Calculated properties

We ran HSE06 ΔSCF on r2SCAN+rVV10 geometries on a surface In atom (bonded to 3 O and 4 F; 1.9 Å below the surface's top heavy atom) of fluorinated cubic In2O3(111) (bixbyite structure, θ_F = 10.1 nm⁻²) (remark: its lab check passed, but had no case like this; one of several forms of this termination) and found that its E_B(In 3d5/2) − E_B(substrate In 3d5/2) is 0.69 eV. When an In atom (in CH3In; bonded to C, and to 2 Ru and 2 Al of the surface) of reacted InMe3 (split into CH3In (on Al and Ru) and 2 × CH3 (on Al and Ru)) on clean RuAl(110) (surface coverage 1.00 nm⁻²) is calculated with PBEsol ΔSCF on r2SCAN+rVV10 geometries (remark: not checked against measurements; other products may be lower), the core-level In 3d5/2 binding-energy shift (relative to In bonded to 3 C in gaseous InMe3, after adding the adsorbate-free surface's work function) is -1.90 eV. We ran HSE06 ΔSCF on r2SCAN+rVV10 geometries on a surface In atom (bonded to 4 O, and to F of the adsorbate; 1.0 Å below the adsorbate-free surface's top heavy atom) beside intact adsorbed XeF2 on clean amorphous InGaZnO4 surface (surface coverage 0.86 nm⁻²) (remark: its lab check passed, but had no case like this; one small patch, and a learned potential made the glass; at best metastable, as a reacted form is lower) and found that its E_B(In 3d5/2) − E_B(substrate In 3d5/2) is -0.30 eV. We ran HSE06 ΔSCF on r2SCAN+rVV10 geometries on an In atom (bonded to 3 N of the surface) of reacted InMe3 (split into In (on N) and 3 × CH3 (on Si)) on beta-Si3N4 (0001) (clean surface) (surface coverage 0.67 nm⁻²) (remark: not checked against measurements; the surface is metastable, as it has a lower form; other products may be lower) and found that its ΔBE(In 3d5/2) vs. In bonded to 3 C in InMe3(g) is 0.62 eV. We ran HSE06 ΔSCF on r2SCAN+rVV10 geometries on an In atom (bonded to H and 3 Cl) of intact adsorbed InCl3 on H-terminated Si(100)-(2×1) (one H per dimer atom) (surface coverage 0.85 nm⁻²) (remark: not checked against measurements; at best metastable, as a reacted form is lower; less sure, as electrons probably drifted into a level that the hole pulls down) and found that its In 3d5/2 core-level shift with respect to In bound to 3 Cl atoms in gaseous InCl3 is -2.72 eV. When an In atom (bonded to 3 Cl) of gaseous indium trichloride (InCl3) (gas phase, single molecule) is calculated with PBEsol ΔSCF on r2SCAN+rVV10 geometries (remark: its lab check passed, but lacked some of these elements), the ΔBE(In 3d5/2) vs. In bonded to 3 C in InMe3(g) is 2.65 eV. We ran r2SCAN ΔSCF on r2SCAN+rVV10 geometries on a surface In atom (bonded to 3 P, and to O of the adsorbate; 2.3 Å below the adsorbate-free surface's top heavy atom; one of 2 alike) beside reacted O3 (split into 3 × O (on In and P)) on clean InP(110) (surface coverage 0.68 nm⁻²) (remark: its lab check passed, but had no case like this; other products may be lower) and found that its E_B(In 3d5/2) − E_B(substrate In 3d5/2) is 0.06 eV, its initial-state contribution to the In 3d5/2 core-level shift relative to the substrate peak is -0.13 eV and its final-state contribution to the In 3d5/2 core-level shift relative to the substrate peak is 0.19 eV. We ran r2SCAN ΔSCF on r2SCAN+rVV10 geometries on an In atom (bonded to 3 I) of gaseous indium triiodide (InI3) (gas phase, single molecule) (remark: its lab check passed, but lacked some of these elements) and found that its ΔBE(In 3d5/2) vs. In bonded to 3 C in InMe3(g) is 1.93 eV, its initial-state part of the In 3d5/2 shift (relative to In bonded to 3 C in gaseous InMe3) is 2.54 eV and its final-state (screening) part of the In 3d5/2 shift (relative to In bonded to 3 C in gaseous InMe3) is -0.61 eV.